DFT results

Q: What does DFT (r2SCAN) give for a neutral Ca-on-Y antisite (site 1 of 2) in Ca2Y3S6 (C2/m) (33-atom cell)?
A: The electronic density of states near the Fermi level (within about 0.4 eV) is 0.194 states/eV per atom.